Computed values

At the r2SCAN meta-GGA level, orthorhombic Bi4In8SeS3 in #21 shows a volume of 27 Å3/atom. At the DFT (PBEsol) level, a thin (110)-oriented layer of RhMnHf2 (about 9 Å thick) shows a lattice constant a of 4.487 Å, a b of 6.346 Å, an average nearest-neighbour interatomic distance of 2.693 Å and a distance between the outermost atomic planes of 6.811 Å. At the HSE06 hybrid DFT level, a (010)-oriented surface of orthorhombic PbBrI in #62 (11.2 Å film) (remark: doubtful: it includes the strain energy of another functional's geometry) shows an E_surf of 0.1 J/m². At the r2SCAN meta-GGA level, Cu6MnO8 in I4/mmm shows an average DOS within approximately ±0.4 eV of the Fermi level of 0.349 states/eV per atom, a spin polarization near the Fermi level of 6.95 % and a largest atomic spin magnetic moment of 3.982 Bohr magnetons. At the AM05 level, a (001)-oriented surface of orthorhombic InSc2N in #63 (11.2 Å film) (remark: doubtful: it includes the strain energy of another functional's geometry) shows an E_surf of 1.2 J/m². At the DFT (PBEsol) level, a neutral Sn vacancy in SnGe3 in Cmcm (32-atom cell) shows an average DOS within approximately ±0.4 eV of the Fermi level of 0.264 states/eV per atom. According to OFR2, V3Si4Ge2 in C2 (remark: doubtful: it includes the strain energy of another functional's geometry) has a ΔE_mix vs. P6222 VSi2 and P6222 VGe2 of 27.17 meV/atom. According to DFT (PBEsol), Mn substituting for Cd (next to 1 Se and 3 Te) in Cd2Hg2SeTe3 in Pm (1 in 8) has an energy of substitution of 0.8 eV. According to HSE06 hybrid DFT, nitrogen incorporated on the oxygen sublattice (N_O) (2-fold site) in rhombohedral Fe2BaB2O7 in #155 (1 in 28) (remark: not the ground state; doubtful) has a computed width of the largest electronic gap close to E_F of 1.841 eV, a computed E_LUMO − E_HOMO of 1.841 eV, a net magnetic moment of the simulation cell (spin only) of 35 Bohr magnetons and a largest atomic spin magnetic moment of 4.178 Bohr magnetons. According to HSE06 hybrid DFT, trigonal Mn3LiS4F2 in #164 has an average DOS within approximately ±0.4 eV of the Fermi level of 0.142 states/eV per atom, a spin polarization near the Fermi level of 99.92 % and a largest atomic spin magnetic moment of 4.288 Bohr magnetons. At the r2SCAN meta-GGA level, orthorhombic TeSO4 in #46 shows a volume of 15 Å3/atom. At the AM05 level, iron incorporated on the cobalt sublattice (Fe_Co) in tetragonal CoTi4 in #87 (1 in 5) shows an average DOS within approximately ±0.4 eV of the Fermi level of 1.357 states/eV per atom. According to MVS, tetragonal RuHf2Si2 in #127 has an average DOS within approximately ±0.4 eV of the Fermi level of 0.362 states/eV per atom. According to PBEsol+DMFT, a (10-10)-oriented surface of hexagonal Ga3Co2Ti3 in #189 (11.4 Å film) has a maximum long-time d-shell magnetic moment in the paramagnetic phase of 0.188 Bohr magnetons, a largest instantaneous d-electron local moment of 1.643 Bohr magnetons and a QP mass enhancement of 1.249. According to r2SCAN+rVV10, nickel incorporated on the manganese sublattice (Ni_Mn) (next to 4 Al and 8 Mn) in tetragonal AlFeMn2 in #99 (1 in 16) (remark: doubtful: it includes the strain energy of another functional's geometry) has an energy of substitution of -0.5 eV. At the GAM level, a (110)-oriented surface of tetragonal Al5In in #123 (8.3 Å film) (remark: doubtful) shows an average DOS within approximately ±0.2 eV of the Fermi level of 0.395 states/eV per atom.